{"compound": "bare Mo(110)", "system": "reaction MoF6 → MoF4* + F* + F* at a full inhibitor layer of acetylacetone (enol) (bound by Hacac → C5H7O2* + ½ H2; 3.3 per nm²), 1.54 nm² cell, gas at 10 Pa", "method": "transition-state theory on rev-vdW-DF2//r²SCAN+rVV10", "remark": "not checked against measurements; each molecule is taken to wait as the bound ion; the inhibitors move aside, over an unknown barrier; with estimated vibrations", "log10 of the reverse rate constant in s⁻¹ (400 °C)": 9.7}
{"compound": "bare W(110)", "system": "reaction 2 SiC4H11O3* → SiC4H10O3* + C4H10 + SiH2O3* at a full inhibitor layer of butyltrihydroxysilane (bound by Si(nBu)(OH)3 → SiC4H11O3* + ½ H2; 5.4 per nm²), 1.48 nm² cell", "method": "transition-state theory on optB88-vdW//r²SCAN+rVV10", "remark": "r2SCAN+rVV10 missed its lab check on layers' densities and losses; other bonds change too; the products may lie far above their lowest places; with estimated vibrations", "log10 of the reverse rate constant in s⁻¹ (250 °C)": -12.0}
{"compound": "bare Ru(0001)", "system": "reaction HfCp2Me2 → C12H15Hf* + H* (by C-H scission; HfCp2Me2 = bis(cyclopentadienyl)dimethylhafnium) at a full inhibitor layer of (dimethylamino)trimethylsilane (bound by SiMe3(NMe2) → SiC5H14N* + ½ H2; 1.9 per nm²), less one molecule per cell,, 1.57 nm² cell, gas at 10 Pa", "method": "transition-state theory on rev-vdW-DF2//r²SCAN+rVV10", "remark": "not checked against measurements; an unconfirmed saddle; no path to this product was searched; the inhibitors move aside, over an unknown barrier; with estimated vibrations", "log10 of the reverse rate constant in s⁻¹ (250 °C)": 2.2}
{"compound": "clean TiN(100)", "system": "reaction AlHMe2 → C2H6Al* + H* (by C-H scission, on the surface's metal atoms; AlHMe2 = hydridodimethylaluminium) at a full inhibitor layer of butanethiol (bound by BuSH → C4H9S* + ½ H2; 5.6 per nm²), less one molecule per cell,, 1.78 nm² cell, gas at 10 Pa", "method": "transition-state theory on r²SCAN+rVV10", "remark": "not checked against measurements; from a constrained structure, not a true saddle; other bonds change too; the inhibitors move aside, over an unknown barrier; the reference layer relaxed to a lower form; with estimated vibrations", "log10 of the reverse rate constant in s⁻¹ (250 °C)": 9.8}